Calculated properties

Crystal	Space group	System	Theory	Remark	Result
Hg3Mg3Se4S2	Cm	-	PBE+D3(BJ)	-	reciprocal of the direction-averaged inverse hole effective mass 0.192 m_0
rhombohedral AlIn<sub>2</sub>YO<sub>6</sub>	R3	-	r²SCAN	doubtful	reciprocal of the direction-averaged inverse hole effective mass 2.052 m_0
rhombohedral HgPbTe<sub>2</sub>	R3m	-	optB86b-vdW	-	reciprocal of the direction-averaged inverse hole effective mass 0.410 m_0
cubic ordered GaSb<sub>0.25</sub>P<sub>0.75</sub>	P-43m	-	LDA	-	reciprocal of the direction-averaged inverse hole effective mass 0.131 m_0; highest zone-center phonon frequency of the computed cell 343.5 cm^-1
YTaO4	P21/c	-	GGA-PBEsol	-	reciprocal of the direction-averaged inverse hole effective mass 3.413 m_0
Si2GeO6	C222	-	r2SCAN+D3(BJ)	doubtful	reciprocal of the direction-averaged inverse hole effective mass 2.952 m_0
tetragonal ZrHfGe<sub>2</sub>O<sub>8</sub>	I-4	-	GGA-PBE	doubtful	reciprocal of the direction-averaged inverse hole effective mass 1.484 m_0
rhombohedral Al<sub>2</sub>Ga<sub>3</sub>PAs<sub>4</sub>	R3m	-	GGA-PBE	-	reciprocal of the direction-averaged inverse hole effective mass 0.138 m_0; Hill shear modulus 41.78 GPa; Hill Young's modulus E<sub>H</sub> 103.5 GPa; c<sub>11</sub> 129.0 GPa; c<sub>12</sub> 38.35 GPa
tetragonal Ag<sub>2</sub>NaSbS<sub>4</sub>	I-42m	-	LDA	doubtful	reciprocal of the direction-averaged inverse hole effective mass 0.676 m_0
rhombohedral BN	-	sheet, 4 layers thick	vdW-DF2	-	reciprocal of the direction-averaged inverse hole effective mass 1.082 m_0
rhombohedral ordered Al<sub>0.25</sub>Ga<sub>0.75</sub>H<sub>3</sub>	R-3m	-	GGA-PBEsol	-	reciprocal of the direction-averaged inverse hole effective mass 0.431 m_0; Hill shear modulus 29.43 GPa; Hill Young's modulus E<sub>H</sub> 67.90 GPa; highest zone-center phonon frequency of the computed cell 1757 cm^-1; mixing energy relative to AlH<sub>3</sub> and GaH<sub>3</sub> in the Fd-3m structure 9.466 meV/atom; ν (Hill average) 0.154
Mg2Cd2HgSSe4	Pm	-	r²SCAN	-	reciprocal of the direction-averaged inverse hole effective mass 0.310 m_0
trigonal Zn<sub>2</sub>Mg<sub>3</sub>CdSe<sub>6</sub>	P3m1	-	LDA	-	reciprocal of the direction-averaged inverse hole effective mass 0.418 m_0; Hill shear modulus 18.00 GPa; Hill Young's modulus E<sub>H</sub> 48.87 GPa; c<sub>11</sub> 82.19 GPa; c<sub>12</sub> 46.05 GPa; c<sub>13</sub> 40.07 GPa
K4AgAuSb2	C2/m	-	GGA-PBE	-	reciprocal of the direction-averaged inverse hole effective mass 1.214 m_0; Hill shear modulus 8.48 GPa; Hill Young's modulus E<sub>H</sub> 21.86 GPa; highest zone-center phonon frequency of the computed cell 179.0 cm^-1; mixing energy relative to K<sub>2</sub>AuSb and K<sub>2</sub>AgSb in the Cmcm structure -0.979 meV/atom; ν (Hill average) 0.288
Ge4TeSe3	R3m	-	GGA-PBE	-	reciprocal of the direction-averaged inverse hole effective mass 0.299 m_0; Hill shear modulus 21.31 GPa; Hill Young's modulus E<sub>H</sub> 52.91 GPa; c<sub>11</sub> 86.07 GPa; c<sub>12</sub> 23.88 GPa; c<sub>13</sub> 22.32 GPa
cubic Ge<sub>3</sub>N<sub>4</sub>	I-43d	-	revTPSS	doubtful	reciprocal of the direction-averaged inverse hole effective mass 1.450 m_0
monoclinic Al<sub>2</sub>GaB<sub>3</sub>As<sub>6</sub>	Cm	-	GGA-PBE	-	reciprocal of the direction-averaged inverse hole effective mass 0.227 m_0; mixing energy relative to GaAl<sub>5</sub>As<sub>6</sub> and GaB<sub>5</sub>As<sub>6</sub> in the Cm structure 100.9 meV/atom
rhombohedral SnZrGeSi<sub>3</sub>N<sub>8</sub>	R3m	-	GLLB-SC	-	reciprocal of the direction-averaged inverse hole effective mass 0.522 m_0
Ti2N2S	Cmc21	-	PBEsol+U	doubtful	reciprocal of the direction-averaged inverse hole effective mass 1.518 m_0
cubic Zn<sub>4</sub>Li<sub>4</sub>As<sub>3</sub>P	P-43m	-	r²SCAN	-	reciprocal of the direction-averaged inverse hole effective mass 0.190 m_0
monoclinic GaInSc<sub>2</sub>Y<sub>2</sub>N<sub>6</sub>	C2	-	LDA	-	reciprocal of the direction-averaged inverse hole effective mass 0.925 m_0
Mo3S4Se2	Cm	-	LDA	-	reciprocal of the direction-averaged inverse hole effective mass 0.747 m_0
rhombohedral WSTe	R3m	-	PBE+D3(BJ)	-	reciprocal of the direction-averaged inverse hole effective mass 0.787 m_0
rhombohedral Bi<sub>2</sub>Te<sub>2</sub>Se	R-3m	sheet, 2 layers thick	PBE+D3(BJ)	-	reciprocal of the direction-averaged inverse hole effective mass 0.255 m_0
rhombohedral Bi2Se3	R-3m	sheet, 2 layers	GGA-PBE	-	reciprocal of the direction-averaged inverse hole effective mass 0.429 m_0
monoclinic GaBAl<sub>2</sub>N<sub>4</sub>	Pm	-	GGA-PBEsol	-	reciprocal of the direction-averaged inverse hole effective mass 0.684 m_0; highest zone-center phonon frequency of the computed cell 911.0 cm^-1
monoclinic PtHfS<sub>2</sub>Se<sub>2</sub>	Pm	sheet, 1 ML	r2SCAN+D3(BJ)	-	reciprocal of the direction-averaged inverse hole effective mass 0.351 m_0
PbSe	-	sheet	r²SCAN	-	reciprocal of the direction-averaged inverse hole effective mass 0.145 m_0
trigonal Cd<sub>2</sub>MgCl<sub>6</sub>	P-31m	sheet, 3 layers thick	WC+SOC	doubtful	reciprocal of the direction-averaged inverse hole effective mass 1.323 m_0
monoclinic BiSbSe<sub>2</sub>Te	P2/m	sheet, 1 ML	PBE+D3(BJ)	-	reciprocal of the direction-averaged inverse hole effective mass 0.455 m_0
Mg2PCl	P-6m2	-	revPBE	-	reciprocal of the direction-averaged inverse hole effective mass 0.675 m_0
InAlN2	P3m1	-	TPSS	-	reciprocal of the direction-averaged inverse hole effective mass 0.351 m_0